First-principles data

We ran DFT-r2SCAN on the recoil ejection of In from the surface of clean InP(110) surface (In bonded to 3 P atoms of the slab and 0.64 Å lower than the highest atom, initial velocity along the outward normal, 1.47 nm² supercell, T = 0 K) and found that its average In-P bond length to the surface before the kick is 2.51 Å, its Bader charge on the kicked In atom before the kick is 0.84 e and its mean Bader charge on the bonded P neighbors before the kick is -0.84 e.